Computed values

Al2CO (P-6m2) by HSE06@PBE -> calculated direct band gap 3.108 eV
ordered Zr0.5Ti0.5Si2 (F222), (110) surface plane, 8.6 Å film by MACE-MPA-0 (machine-learned potential) -> γ_surf 2.0 J m-2
WTa2Si6 (C222), (001) surface plane, 19.7 Å film by GGA-PBEsol (remark: doubtful: it includes the strain energy of another functional's geometry) -> γ_surf 2.6 J m-2
ZnCdSb3I (Cc), (010) surface plane, 15.0 Å film by LDA -> electron affinity χ 4.6 eV
HfTiN2 (P4/nmm), (100) surface, 6.3 Å film by GGA-PBEsol (remark: doubtful: it includes the strain energy of another functional's geometry) -> γ_surf 3.1 J m-2
ZnCd3S3Se (Ima2), neutral S_Se defect, 32-atom cell, from the pure elements by LDA (remark: doubtful: it includes the strain energy of another functional's geometry) -> E_f -0.3 eV
Nb2W3 (Fmmm), (010) surface, 9.0 Å film by GGA-PBEsol -> density of states within about 0.2 eV of the Fermi energy 0.765 states/eV per atom
In6Se5S (Cm), 2D form, 2 layers by r2SCAN+D3(BJ) (remark: doubtful) -> electron affinity χ 4.4 eV